Ga2NAs in P3m1 was studied in N12, where its lowest optical phonon at the zone centre (negative if imaginary) equals 53.41 cm⁻¹.

Within PET-OMat-S (machine-learned potential), V3PdCu in I4mm is found to have a lowest optical phonon at the zone centre (negative if imaginary) of 125.5 cm⁻¹.

Bi4 S3 Sb2 in P-3m1 (+1.5% biaxial strain in the (0001) plane) was studied in r2SCAN+D3(BJ), where its lowest optical phonon at the zone centre (negative if imaginary) equals -67.75 cm⁻¹.

Within r2SCAN, Ag1 Al2 Li1 S4 in I-4 is found to have a lowest optical phonon at the zone centre (negative if imaginary) of 68.53 cm⁻¹.

Within SevenNet-0 (machine-learned potential), CaZrN2 in R-3m (at 12 GPa) is found to have a lowest optical phonon at the zone centre (negative if imaginary) of 151.3 cm⁻¹.

YScV2O8 in I-4 (-1.5% biaxial strain in the (001) plane) was studied in r2SCAN, where its lowest optical phonon at the zone centre (negative if imaginary) equals 153.3 cm⁻¹, its mean electronic relative permittivity equals 5.057, its long-wavelength refractive index (mean over directions) equals 2.249 and its birefringence (extraordinary less ordinary index) equals -0.125.

Within PET-OMat-S (machine-learned potential), rock salt gallium(II) telluride in Fm-3m (-3% uniaxial strain along [111], other dimensions held) is found to have a lowest optical phonon at the zone centre (negative if imaginary) of 80.81 cm⁻¹.

Cu2 Hg1 Zr1 in Fm-3m (on the lattice of ZrCu2Zn) was studied in PBEsol, where its lowest optical phonon at the zone centre (negative if imaginary) equals 160.3 cm⁻¹.

TiRh2Ge2 in I4/mmm (+2% biaxial strain in the (001) plane) was studied in r2SCAN, where its lowest optical phonon at the zone centre (negative if imaginary) equals 51.17 cm⁻¹.

Within PBEsol, Co2 Mg1 Y2 in Immm (at 1.5 GPa) is found to have a lowest optical phonon at the zone centre (negative if imaginary) of 127.2 cm⁻¹.

Bi2 Zr3 in R-3m was studied in r2SCAN, where its lowest optical phonon at the zone centre (negative if imaginary) equals 36.47 cm⁻¹.

Within HSE12s, Zn4Sn3GeN8 in P1 (at 15 GPa) is found to have a lowest optical phonon at the zone centre (negative if imaginary) of 105.4 cm⁻¹.

Co2 Mn1 Sn4 in R-3m was studied in HSE06, where its lowest optical phonon at the zone centre (negative if imaginary) equals 107.7 cm⁻¹.

Pt2SeS in Fmmm was studied in HSE06, where its lowest optical phonon at the zone centre (negative if imaginary) equals 84.03 cm⁻¹.

Al1 Pd2 Pt1 in P4/mmm was studied in PET-OMat-S (machine-learned potential), where its lowest optical phonon at the zone centre (negative if imaginary) equals 98.99 cm⁻¹.

Br4 Ra1 Sr1 in R-3m was studied in r2SCAN, where its lowest optical phonon at the zone centre (negative if imaginary) equals 43.57 cm⁻¹, its mean electronic relative permittivity equals 3.052, its long-wavelength refractive index (mean over directions) equals 1.747 and its birefringence (extraordinary less ordinary index) equals 0.001.

Al1 Na1 O4 Sn1 in I-4 was studied in r2SCAN, where its lowest optical phonon at the zone centre (negative if imaginary) equals 140.5 cm⁻¹.

Within HSE06, chalcopyrite silver gallium telluride (+3.6% shear strain between [100] and [001]) is found to have a lowest optical phonon at the zone centre (negative if imaginary) of 33.08 cm⁻¹.

ordered Sn0.125Ge0.125Si0.75 in P-42m (-1.2% biaxial strain in the (001) plane) was studied in r2SCAN, where its lowest optical phonon at the zone centre (negative if imaginary) equals 90.69 cm⁻¹.

Mo2 Ni1 W1 in I4/mmm was studied in PBEsol, where its lowest optical phonon at the zone centre (negative if imaginary) equals 133.1 cm⁻¹.

LuRhAu2 in P4/mmm (on the lattice of ScRhAu2) was studied in HISS, where its lowest optical phonon at the zone centre (negative if imaginary) equals 112.0 cm⁻¹.

Within HSE06, wakefieldite (yttrium orthovanadate) (+4.5% shear strain between [001] and [100]) is found to have a lowest optical phonon at the zone centre (negative if imaginary) of 104.4 cm⁻¹.

Li2HgBr2I2 in P1 was studied in PBEsol, where its lowest optical phonon at the zone centre (negative if imaginary) equals 31.84 cm⁻¹, its mean electronic relative permittivity equals 4.012 and its long-wavelength refractive index (mean over directions) equals 2.003.

Within PBEsol, Al2 Na2 P2 S1 in C2/m is found to have a lowest optical phonon at the zone centre (negative if imaginary) of 70.58 cm⁻¹, a mean electronic relative permittivity of 6.260, a mean lattice thermal conductivity at 300 K of 1.694 W/(m K), a mean lattice thermal conductivity at 300 K with a single isotope of each element of 1.695 W/(m K) and a long-wavelength refractive index (mean over directions) of 2.502.

aluminum trichloride (AlCl3) in R-3 was studied in optB88-vdW, where its lowest optical phonon at the zone centre (negative if imaginary) equals 117.8 cm⁻¹.

In2 Si1 in I4/mcm (on the lattice of In2Al) was studied in SevenNet-l3i5 (machine-learned potential) (remark: doubtful: it relaxed to a cell whose proportions differ from the given one's by over 8%), where its lowest optical phonon at the zone centre (negative if imaginary) equals -133.6 cm⁻¹.

Within HISS, Ni1 Pt1 V1 in P-6m2 is found to have a lowest optical phonon at the zone centre (negative if imaginary) of 70.86 cm⁻¹.

F6 Fe1 Li1 in R-3 (on the lattice of LiOsF6) was studied in HSE06, where its lowest optical phonon at the zone centre (negative if imaginary) equals 29.26 cm⁻¹.

Ga2 Mg1 Sc1 in P4/mmm was studied in MACE-MPA-0 (machine-learned potential), where its lowest optical phonon at the zone centre (negative if imaginary) equals 98.04 cm⁻¹.

Within r2SCAN, Ag1 Lu2 Pd1 in P4/mmm (remark: doubtful) is found to have a lowest optical phonon at the zone centre (negative if imaginary) of 67.26 cm⁻¹.

Within PBEsol, As2 B1 In3 P1 Sb1 in Cm is found to have a lowest optical phonon at the zone centre (negative if imaginary) of 27.13 cm⁻¹.

Within HSE06, VRh3 in Pm-3m (-0.75% uniaxial strain along [111]) is found to have a lowest optical phonon at the zone centre (negative if imaginary) of 120.0 cm⁻¹.